Computed values

Mg3TiO5 [P63/mmc] by r²SCAN → calculated band gap 0.30 eV
In2GaTe4Br [#5] by HSE06 → calculated band gap 1.72 eV
LaNbO3 [#29] by r²SCAN → calculated band gap 1.61 eV
Cu3Al20Sb21 [#143] by HSEsol → calculated band gap 1.27 eV